Computed values

When PdCoOS (R3m, #160) (-2.4% strain applied along the [0001] axis) is calculated with PET-OMat-S (machine-learned potential), the total energy per atom referenced to zero strain is 8.915 meV/atom and the σ (uniaxial, tension positive) is -8.998 GPa.
When Ca2VN3 (C2/c) (+0.75% biaxial strain in the (001) plane) is calculated with PET-OMAD-S (machine-learned potential), the total energy per atom referenced to zero strain is 0.913 meV/atom and the mean in-plane stress (negative in compression) is 1.408 GPa.
When silica (C2, #5) (shear strain of +3.6% between the [100] and [010] directions) is calculated with SevenNet-0 (machine-learned potential), the total energy per atom referenced to zero strain is 1.067 meV/atom and the τ_shear is 0.556 GPa.
When CoFe (Cmmm, #65) (uniaxial strain ∥ [001]: +1%, transverse dimensions constant) is calculated with MEAM (force field), the total energy per atom referenced to zero strain is 1.402 meV/atom and the σ (uniaxial, tension positive) is 3.885 GPa.
When ordered Sc0.75In0.25N (Cmmm, #65) (+1% strain applied along the [001] axis) is calculated with SevenNet-0 (machine-learned potential), the total energy per atom referenced to zero strain is 0.926 meV/atom and the σ (uniaxial, tension positive) is 2.509 GPa.
We ran GFN1-xTB (tight binding) on Ga3Al2As4Sb (R3m) (+0.8% biaxial strain in the (0001) plane) and found that its total energy per atom referenced to zero strain is 1.100 meV/atom and its mean in-plane stress (negative in compression) is 0.920 GPa.
We ran MACE-MPA-0 (machine-learned potential) on ordered Ba0.5Sr0.5RuO3 (Amm2, #38) (-1.5% biaxial strain parallel to (100)) and found that its total energy per atom referenced to zero strain is 4.429 meV/atom and its mean in-plane stress (negative in compression) is -3.600 GPa.
When ordered GaAl0.5In0.5O3 (R3, #146) (-2% biaxial strain parallel to (0001)) is calculated with PET-OMat-S (machine-learned potential), the total energy per atom referenced to zero strain is 11.44 meV/atom and the mean in-plane stress (negative in compression) is -8.854 GPa.